First-principles data

Calculations on PuScBa₂S₆ [P2₁/c, no. 14] with r²SCAN+rVV10 yield a nearest-neighbour Sc–S distance of 2.55 Å, a nearest-neighbour Pu–S distance of 2.58 Å and a nearest-neighbour Ba–S distance of 3.15 Å.
Calculations on K₂Nd(NO₃)₅·2H₂O [Fdd2, no. 43] with r2SCAN yield an occupation n_3p per K atom of 6.0, a band center ε_3p − E_VBM of occupied K states of -10.99 eV, an occupation n_5d per Nd atom of 1.1, a band center ε_5d − E_VBM of occupied Nd states of -3.49 eV, an occupation n_2p per N atom of 1.8 and a band center ε_2p − E_VBM of occupied N states of -7.53 eV.
Calculations on Ca2NiRuGe2 [P-4m2] with r2SCAN yield a Vzz at the Ca nucleus of 0.46 ×10²¹ V/m², a Ca quadrupolar asymmetry parameter ηQ of 0.38, a Ca quadrupolar coupling constant CQ (absolute value) of 0.455 MHz, a position of the highest-frequency peak in the calcium NQR spectrum of 0.096 MHz, a Vzz at the Ni nucleus of -1.09 ×10²¹ V/m² and a Ni quadrupolar asymmetry parameter ηQ of 0.00.
With r2SCAN, we obtain for Cu₂C₅NH₄SBr [Pc, no. 7] a B/G of 2.43, a longitudinal elastic wave velocity (vl) of 3.73 km/s, a speed of sound (transverse waves) of 1.92 km/s, a mean sound speed of 2.15 km/s, a θD of 273 K and a minimum lattice thermal conductivity of 0.76 W/m·K.
Calculations on AlBe₂RbF₈ [R-3m, no. 166] with HSE06 yield a theoretical direct band gap of 9.18 eV and a theoretical Eg (with SOC) of 9.04 eV.
With r²SCAN+rVV10, we obtain for GaCuTeSe [Cc, no. 9] a C11 of 111 GPa, a C12 of 30.0 GPa, a C13 of 52.3 GPa, a C22 of 111 GPa, a C23 of 52.3 GPa and a C33 of 89.8 GPa.
Calculations on NpLiNaS₃ [P2₁/m, no. 11] with r2SCAN yield an effective mass of electrons along the crystallographic b axis of 4.5 m_0.
Calculations on MgPdAl [Imma] with r2SCAN yield a mean Mg Bader volume of 6.3 Å³, a mean Pd Bader volume of 29.4 Å³ and a mean Al Bader volume of 13.9 Å³.